We ran transition-state theory on r2SCAN+rVV10 on the reaction Ru(tmm)(CO)3 → C7H5O3Ru* + H* (by C-H scission; Ru(tmm)(CO)3 = tricarbonyl(trimethylenemethane)ruthenium) at a full inhibitor layer of butanethiol (bound by BuSH → C4H9* + S* + ½ H2; 2.7 per nm²), less one molecule per cell, on W(110) (clean surface) (1.48 nm² cell, gas at 10 Pa) (remark: not checked against measurements; a lower path may exist; from a constrained structure, not a true saddle; other bonds change too; the inhibitors move aside, over an unknown barrier; the top may be a constrained point on the way into the layer; with estimated vibrations) and found that its log10 of the prefactor of the reaction from the adsorbed state in s⁻¹ (250 °C) is 13.5 and its log10 of the rate constant of the reaction from the adsorbed state in s⁻¹ (250 °C) is -16.6.
When the reaction [C5H4N]* + Hf(OtBu)4 → OtBu* + [C5H4N]Hf(OtBu)3* (Hf(OtBu)4 = tetrakis(tert-butoxo)hafnium) at a full inhibitor layer of pyridine (bound by pyridine → C5H4N* + ½ H2; 4.7 per nm²) on bare Cu(111) (1.48 nm² cell, gas at 10 Pa) is calculated with transition-state theory on r2SCAN+rVV10 (remark: not checked against measurements; a surface atom is drawn up, over an unknown barrier; from a constrained structure, not a true saddle; with estimated vibrations), the log10 of the prefactor of the reaction from the adsorbed state in s⁻¹ (250 °C) is 12.7 and the log10 of the rate constant of the reaction from the adsorbed state in s⁻¹ (250 °C) is -31.8.
We ran transition-state theory on r2SCAN+rVV10 on the reaction PhSH → S* + C6H5* + H* (in which further bonds part too; PhSH = benzenethiol) on Mo(110) (clean surface) (1.12 nm² cell, gas at 10 Pa) (remark: this method missed its lab check on sticking probabilities; with estimated vibrations) and found that its log10 of the prefactor of the reaction from the adsorbed state in s⁻¹ (250 °C) is 13.0 and its log10 of the rate constant of the reaction from the adsorbed state in s⁻¹ (250 °C) is 7.4.
When the reaction N-H* + MoCl5 → N-MoCl4* + HCl at a full inhibitor layer of octylphosphonic acid (bound by OctPO3H2 + NH2* → PC8H18O3* + NH3; 4.3 per nm²) on amorphous Si3N4 with 4.3 NH2 and 4.3 NH per nm² (1.16 nm² cell, gas at 10 Pa) is calculated with transition-state theory on r2SCAN+rVV10 (remark: not checked against measurements; from a constrained structure, not a true saddle; its edge-sharing tetrahedra may be unusually reactive; one patch of a glass that a learned potential made; other bonds change too; the slab has a lower form; with estimated vibrations), the log10 of the prefactor of the reaction from the adsorbed state in s⁻¹ (400 °C) is 10.7 and the log10 of the rate constant of the reaction from the adsorbed state in s⁻¹ (400 °C) is -23.7.
We ran transition-state theory on r2SCAN+rVV10 on the reaction Hf(NMe2)4 → Hf(NMe2)3* + NMe2* (Hf(NMe2)4 = tetrakis(dimethylamido)hafnium) at a full inhibitor layer of butanethiol (bound by BuSH → C4H9S* + H*; 5.1 per nm²) on bare C54-TiSi2(001) (1.57 nm² cell, gas at 10 Pa) (remark: not checked against measurements; a surface atom is drawn up, over an unknown barrier; from a constrained structure, not a true saddle; includes a rearrangement of the surface; other bonds change too; the inhibitors move aside, over an unknown barrier; the slab has a lower form; with estimated vibrations) and found that its log10 of the prefactor of the reaction from the adsorbed state in s⁻¹ (250 °C) is 8.1 and its log10 of the rate constant of the reaction from the adsorbed state in s⁻¹ (250 °C) is -27.4.
We ran transition-state theory on r2SCAN+rVV10 on the reaction O-H* + Ru(EtCp)(dmpd) → O-Ru(dmpd)* + EtCpH (Ru(EtCp)(dmpd) = (2,4-dimethylpentadienyl)(ethylcyclopentadienyl)ruthenium) on a-Ta$_2$O$_5$ with an OH site density of 4.7 sites/nm² (1.27 nm² cell, gas at 10 Pa) (remark: this method missed its lab check on sticking probabilities; one patch of a glass that a learned potential made; the saddle may be that of another motion; the slab has a lower form; with estimated vibrations) and found that its log10 of the prefactor of the reaction from the adsorbed state in s⁻¹ (250 °C) is 14.0 and its log10 of the rate constant of the reaction from the adsorbed state in s⁻¹ (250 °C) is 0.3.
We ran transition-state theory on r2SCAN+rVV10 on the reaction Hf(NEtMe)4 → Hf(NEtMe)3* + NEtMe* (Hf(NEtMe)4 = tetrakis(ethylmethylamido)hafnium) at a full inhibitor layer of acetic acid (bound by AcOH → C2H3O2* + ½ H2; 7.6 per nm²) on Ru(0001) (clean surface) (1.57 nm² cell, gas at 10 Pa) (remark: not checked against measurements; a surface atom is drawn up, over an unknown barrier; from a constrained structure, not a true saddle; its electronic state is in doubt; with estimated vibrations) and found that its log10 of the prefactor of the reaction from the adsorbed state in s⁻¹ (250 °C) is 9.7 and its log10 of the rate constant of the reaction from the adsorbed state in s⁻¹ (250 °C) is -49.6.
We ran transition-state theory on r2SCAN+rVV10 on the reaction [CHO2]* + MoO2Cl2 → Cl* + [CHO2]MoO2Cl at a full inhibitor layer of HCOOH (bound by HCOOH + OH* → CHO2* + H2O; 4.1 per nm²), less one molecule per cell, on a-SiO$_2$ with an OH site density of 4.1 sites/nm² (1.45 nm² cell, gas at 10 Pa) (remark: not checked against measurements; one patch of a glass that a learned potential made; the slab has a lower form; with estimated vibrations) and found that its log10 of the prefactor of the reaction from the adsorbed state in s⁻¹ (400 °C) is 13.2 and its log10 of the rate constant of the reaction from the adsorbed state in s⁻¹ (400 °C) is 0.6.
We ran transition-state theory on r2SCAN+rVV10 on the reaction O-H* + Hf(NMe2)4 → O-Hf(NMe2)3* + HNMe2 (Hf(NMe2)4 = tetrakis(dimethylamido)hafnium) at a full inhibitor layer of acetic acid (bound by AcOH + OH* → C2H3O2* + H2O; 5.4 per nm²), less one molecule per cell, on a-Al$_2$O$_3$ with an OH site density of 7.2 sites/nm² (1.11 nm² cell, gas at 10 Pa) (remark: not checked against measurements; from a constrained structure, not a true saddle; one patch of a glass that a learned potential made; the reference layer relaxed to a lower form; the slab has a lower form; with estimated vibrations) and found that its log10 of the prefactor of the reaction from the adsorbed state in s⁻¹ (250 °C) is 13.1 and its log10 of the rate constant of the reaction from the adsorbed state in s⁻¹ (250 °C) is -8.1.
When the reaction [C6H5S]* + HfCp(NMe2)3 → NMe2* + [C6H5S]Hf(C5H5)(NMe2)2 (HfCp(NMe2)3 = (cyclopentadienyl)tris(dimethylamido)hafnium) at a full inhibitor layer of benzenethiol (bound by PhSH + OH* → C6H5S* + H2O; 4.2 per nm²) on a-HfO$_2$ with an OH site density of 6.7 sites/nm² (1.19 nm² cell, gas at 10 Pa) is calculated with transition-state theory on r2SCAN+rVV10 (remark: not checked against measurements; a higher saddle may lie on the way; from a constrained structure, not a true saddle; one patch of a glass that a learned potential made; with estimated vibrations), the log10 of the prefactor of the reaction from the adsorbed state in s⁻¹ (250 °C) is 8.1 and the log10 of the rate constant of the reaction from the adsorbed state in s⁻¹ (250 °C) is -24.6.
We ran transition-state theory on r2SCAN+rVV10 on the reaction Ru(PhEt)(Et-chd) → Ru(PhEt)* + Et-chd* (Ru(PhEt)(Et-chd) = (1-ethyl-1,4-cyclohexadiene)(ethylbenzene)ruthenium) at a full inhibitor layer of butanethiol (bound by BuSH → C4H9S* + ½ H2; 5.6 per nm²) on pristine (100) surface of TiN (1.78 nm² cell, gas at 10 Pa) (remark: not checked against measurements; from a constrained structure, not a true saddle; its electronic state is in doubt; the inhibitors move aside, over an unknown barrier; the reference layer relaxed to a lower form; with estimated vibrations) and found that its log10 of the prefactor of the reaction from the adsorbed state in s⁻¹ (250 °C) is 13.9 and its log10 of the rate constant of the reaction from the adsorbed state in s⁻¹ (250 °C) is -67.3.
We ran transition-state theory on r2SCAN+rVV10 on the reaction Ru(EtCp)2 → Ru(EtCp)* + EtCp* (Ru(EtCp)2 = bis(ethylcyclopentadienyl)ruthenium) on a-InGaZnO$_4$ with an OH site density of 6.9 sites/nm² (1.16 nm² cell, gas at 10 Pa) (remark: this method missed its lab check on sticking probabilities; crowded by its periodic images; one patch of a glass that a learned potential made; the saddle covers only part of the step; the slab has a lower form; with estimated vibrations) and found that its log10 of the prefactor of the reaction from the adsorbed state in s⁻¹ (250 °C) is 12.3 and its log10 of the rate constant of the reaction from the adsorbed state in s⁻¹ (250 °C) is -8.9.
When the reaction Si-H* + MoOCl4 → Si-MoOCl3* + HCl on 4H-SiC(0001), with one H on each top Si atom (0.98 nm² cell, gas at 10 Pa) is calculated with transition-state theory on r2SCAN+rVV10 (remark: this method missed its lab check on sticking probabilities; a lower path may exist; a spin crossing wasn't calculated; an electron probably moves on adsorption; on the hexagonally stacked one of this polytype's two terraces; with estimated vibrations), the log10 of the prefactor of the reaction from the adsorbed state in s⁻¹ (250 °C) is 11.6 and the log10 of the rate constant of the reaction from the adsorbed state in s⁻¹ (250 °C) is -13.4.
We ran transition-state theory on r2SCAN+rVV10 on the reaction O-H* + HfCpCl3 → O-HfCl3* + CpH (HfCpCl3 = trichloro(cyclopentadienyl)hafnium) on a-TiO$_2$ with an OH site density of 4.1 sites/nm² (1.46 nm² cell, gas at 10 Pa) (remark: this method missed its lab check on sticking probabilities; one patch of a glass that a learned potential made; with estimated vibrations) and found that its log10 of the prefactor of the reaction from the adsorbed state in s⁻¹ (250 °C) is 12.5 and its log10 of the rate constant of the reaction from the adsorbed state in s⁻¹ (250 °C) is 1.8.
When the reaction SiMe3(NMe2) → SiMe3* + NMe2* (SiMe3(NMe2) = (dimethylamino)trimethylsilane) on model native oxide of W: a-WO$_3$, 4.1 OH nm⁻² (1.46 nm² cell, gas at 10 Pa) is calculated with transition-state theory on r2SCAN+rVV10 (remark: this method missed its lab check on sticking probabilities; one patch of a glass that a learned potential made; with estimated vibrations), the log10 of the prefactor of the reaction from the adsorbed state in s⁻¹ (250 °C) is 14.2 and the log10 of the rate constant of the reaction from the adsorbed state in s⁻¹ (250 °C) is 4.7.
We ran transition-state theory on r2SCAN+rVV10 on the reaction Si-H* + HfCp2Me2 → Si-Me* + HfH(C5H5)2Me (HfCp2Me2 = bis(cyclopentadienyl)dimethylhafnium) on H/Si(100)-(2×1) at one H per dimer atom (1.18 nm² cell, gas at 10 Pa) (remark: this method missed its lab check on sticking probabilities; with estimated vibrations) and found that its log10 of the prefactor of the reaction from the adsorbed state in s⁻¹ (250 °C) is 10.8 and its log10 of the rate constant of the reaction from the adsorbed state in s⁻¹ (250 °C) is -0.2.